r2SCAN + T-matrix and Boltzmann transport predicts that substitutional Ta on the In site (Ta(In)) in ZnInGaO4 (indium gallium zinc oxide) (space group No. 160) (ordered model, charge +2, no free-carrier scattering, 1e20 defects/cm³) (remark: this method missed its lab check on dopants that give free carriers; the defect's scattering is probably a little low; the real, disordered material conducts heat much less well) has a κ_L (⊥ c, 300 K) of 21.6 W/m-K and a κ_L ∥ c at 300 K of 17.2 W/m-K. HSE06 (partly with r2SCAN force constants) + T-matrix and Boltzmann transport gives substitutional Fe on the Si site (Fe(Si)) in 3C-silicon carbide (space group No. 216) (charge -1, 5 unpaired electrons, no free-carrier scattering, 1e20 defects/cm³) (remark: the same calculation in r2SCAN missed its lab check on dopants that give free carriers; the defect's scattering is probably a little low; leaves out scattering by the defect's spin or reorientation; may not be converged in the phonon mesh) a LTC at 300 K with a 20 nm boundary MFP of 31.1 W/m-K, a LTC at 300 K with a 100 nm boundary MFP of 69.8 W/m-K and a LTC at 300 K with a 1000 nm boundary MFP of 127 W/m-K. PBEsol (partly with r2SCAN force constants) + T-matrix and Boltzmann transport gives Cu at a substitutional site (Cu(C)) in diamond (carbon) (charge -1, 2 unpaired electrons, no free-carrier scattering, 1e20 defects/cm³) (remark: the same calculation in r2SCAN missed its lab check on dopants that give free carriers; leaves out scattering by the defect's spin or reorientation; rough, as its spin state depends on the k-points) a phonon thermal conductivity at 300 K with the defect's mass mismatch but unchanged force constants of 643 W/m-K and a κ_L (300 K, defect IFC perturbation only) of 470 W/m-K. r2SCAN + T-matrix and Boltzmann transport gives substitutional Ni on the Al site (Ni(Al)) in sapphire (alumina) (charge -1, 2 unpaired electrons, no free-carrier scattering, 1e20 defects/cm³) (remark: this method missed its lab check on dopants that give free carriers; the defect's scattering is probably a little low; leaves out scattering by the defect's spin or reorientation) a κ_L (⊥ c, 300 K) of 33.5 W/m-K and a κ_L ∥ c at 300 K of 34.3 W/m-K. r2SCAN + T-matrix and Boltzmann transport gives the Cu interstitial (Cu(i)) in c-indium oxide (charge +1, no free-carrier scattering) (remark: this method missed its lab check on dopants that give free carriers; the defect's scattering is probably a little low; rough, as it's largely extrapolated to long waves; rough, as an atom is too loosely held to be harmonic) a k_L (300 K, defect conc. 1e21 cm⁻³) of 3.23 W/m-K. r2SCAN + T-matrix and Boltzmann transport predicts that substitutional Au on the Zn site (Au(Zn)) in wurtzite zinc oxide (space group No. 186) (charge -1, Au relaxed off the site, no free-carrier scattering, 1e20 defects/cm³, averaged over directions) (remark: this method missed its lab check on dopants that give free carriers) has a phonon thermal conductivity at 300 K with the defect's mass mismatch but unchanged force constants of 30.5 W/m-K. HSE06 (partly with r2SCAN force constants) + T-matrix and Boltzmann transport predicts that substitutional P on the Ga site (P(Ga)) in wurtzite gallium nitride (space group No. 186) (charge +2, no free-carrier scattering, averaged over directions) (remark: the same calculation in r2SCAN missed its lab check on dopants that give free carriers; the defect's scattering is probably a little low) has a κ_L at 300 K with 1 × 10¹⁷ defects/cm³ of 238 W/m-K, a lattice thermal conductivity (LTC) with 1 × 10^18 defects/cm^3 at T = 300 K of 235 W/m-K, a κ_lat(300 K) at a defect concentration of 1×10¹⁹ cm⁻³ of 214 W/m-K, a lattice thermal conductivity κ_L (300 K, 1e20 defects/cm³) of 149 W/m-K and a k_L (300 K, defect conc. 1e21 cm⁻³) of 74.5 W/m-K. PBEsol (partly with r2SCAN force constants) + T-matrix and Boltzmann transport predicts that substitutional H on the P site (H(P)) in zinc-blende gallium phosphide (space group No. 216) (charge +2, H relaxed off the site, no free-carrier scattering, 1e20 defects/cm³) (remark: the same calculation in r2SCAN missed its lab check on dopants that give free carriers; the defect's scattering is probably a little low; rough, as an atom is too loosely held to be harmonic) has a κ_L (300 K, defect IFC perturbation only) of 20.4 W/m-K. HSE06 (partly with r2SCAN force constants) + T-matrix and Boltzmann transport gives Hf on Si's site in zinc-blende GeSi (space group F-43m) (ordered model, neutral) (remark: the same calculation in r2SCAN missed its lab check; rough, as it's largely extrapolated to long waves; from a small supercell, whose images affect the defect strongly; the real, disordered material conducts heat much less well) a k_L (300 K, defect conc. 1e21 cm⁻³) of 10.6 W/m-K. HSE06 (partly with r2SCAN force constants) + T-matrix and Boltzmann transport predicts that substitutional C on the B site (C(B)) in BN (boron nitride) (space group No. 216) (charge -1, C relaxed off the site, no free-carrier scattering, 1e20 defects/cm³) (remark: the same calculation in r2SCAN missed its lab check on dopants that give free carriers) has a phonon thermal conductivity at 300 K with the defect's mass mismatch but unchanged force constants of 902 W/m-K. HSE06 (partly with r2SCAN force constants) + T-matrix and Boltzmann transport predicts that substitutional Si on the In site (Si(In)) in ZB indium phosphide (charge +1, no free-carrier scattering, 1e20 defects/cm³) (remark: the same calculation in r2SCAN missed its lab check on dopants that give free carriers; the defect's scattering is probably a little low) has a κ_L (300 K, defect IFC perturbation only) of 44.8 W/m-K. r2SCAN + T-matrix and Boltzmann transport predicts that Al-site Bi in wurtzite aluminum nitride (q = +2, w/o free-carrier scattering, directional avg.) (remark: this method missed its lab check on dopants that give free carriers; the defect's scattering is probably a little low) has a κ_L at 300 K with 1 × 10¹⁷ defects/cm³ of 340 W/m-K, a lattice thermal conductivity (LTC) with 1 × 10^18 defects/cm^3 at T = 300 K of 315 W/m-K, a κ_lat(300 K) at a defect concentration of 1×10¹⁹ cm⁻³ of 240 W/m-K, a lattice thermal conductivity κ_L (300 K, 1e20 defects/cm³) of 106 W/m-K and a k_L (300 K, defect conc. 1e21 cm⁻³) of 25.3 W/m-K. HSE06 (partly with r2SCAN force constants) + T-matrix and Boltzmann transport gives substitutional La on the Mg site (La(Mg)) in B1 magnesium oxide (charge +1, no free-carrier scattering, 1e20 defects/cm³) (remark: the same calculation in r2SCAN missed its lab check on dopants that give free carriers; the defect's scattering is probably a little low) a κ_L (300 K, defect IFC perturbation only) of 38.9 W/m-K. PBEsol (partly with r2SCAN force constants) + T-matrix and Boltzmann transport predicts that substitutional Ta on the Ga site (Ta(Ga)) in α-gallium oxide (charge +2, no free-carrier scattering, 1e20 defects/cm³, averaged over directions) (remark: the same calculation in r2SCAN missed its lab check on dopants that give free carriers) has a phonon thermal conductivity at 300 K with the defect's mass mismatch but unchanged force constants of 13.2 W/m-K.